Task: estimate the DFT (r2SCAN) result for a Zn atom (bonded to 4 O at 1.94 to 2.02 Å) (the higher in coupling of 2 such) in amorphous gallium zinc oxide with an atomic Ga:Zn ratio of 1:2 (defect-free, quenched sample 7) (remark: such values missed their lab check; a learned potential made the glass).
Answer: quadrupole coupling C_Q of ⁶⁷Zn 25.6 MHz and field-gradient asymmetry η 0.34

Q: What does DFT (r2SCAN) give for a Zn atom (bonded to 4 O; 2.32 Å from the defect) at an O vacancy (charge +2; the missing O was bonded to 1 In and 2 Zn; nearest metals In at 2.1 Å, Zn at 2.3 Å, Zn at 2.4 Å, Zn at 3.1 Å and Zn at 3.1 Å) in amorphous In-Zn oxide (In:Zn = 1:5) (remark: such values missed their lab check; a learned potential made the glass; the sign means little, as η is near 1)?
A: The quadrupole coupling C_Q of ⁶⁷Zn is 31.3 MHz and the field-gradient asymmetry η is 0.90.

Task: estimate the DFT (r2SCAN) result for a Zn atom (bonded to 4 O; 3.01 Å from the defect) at interstitial H (charge -1; as a hydroxyl; nearest metals Zn at 2.2 Å, Zn at 2.2 Å, Zn at 2.6 Å, In at 2.7 Å and In at 2.9 Å) in amorphous indium zinc oxide with an atomic In:Zn ratio of 1:2 (remark: such values missed their lab check; a learned potential made the glass; it may ionize in a larger cell; metals trap two of the electrons, and in HSE06 such forms are almost never as stable as charge +1).
Answer: quadrupole coupling C_Q of ⁶⁷Zn -12.9 MHz and field-gradient asymmetry η 0.33

Q: What does DFT (r2SCAN) give for a Zn atom (bonded to 5 O; 3.06 Å from the defect) at interstitial H (charge -1; as a hydroxyl; nearest metals Zn at 2.3 Å, Zn at 2.3 Å, Zn at 2.4 Å, Zn at 2.6 Å and Zn at 2.9 Å) in amorphous gallium zinc oxide with an atomic Ga:Zn ratio of 1:5 (remark: such values missed their lab check; a learned potential made the glass; it may ionize in a larger cell; metals trap two of the electrons, and in HSE06 such forms are almost never as stable as charge +1; includes a lasting rearrangement of the glass; the sign means little, as η is near 1)?
A: The quadrupole coupling C_Q of ⁶⁷Zn is 8.4 MHz and the field-gradient asymmetry η is 1.